Calculated properties

NaCl-type SnAs (+2% uniaxial deformation along [001]) was studied in DFT-r2SCAN, where its volume equals 24.1 Å³/atom.
ordered Cd0.5Zn0.5Se (R3m) was studied in DFT-PBEsol, where its shear modulus (Hill average) equals 20.24 GPa, its Young's modulus (Hill average) equals 54.28 GPa, its elastic constant C11 equals 86.45 GPa, its elastic constant C12 equals 41.25 GPa and its elastic constant C13 equals 38.97 GPa.
Within DFT (LDA), B3 ZnO is found to have an energy relative to the rocksalt structure of -113.4 meV/atom.
Within DFT-PBEsol, ordered Ga0.5Al0.5N (R3m) (+0.5% uniaxial deformation along [1-100]) is found to have a mean transverse strain of -0.124 %.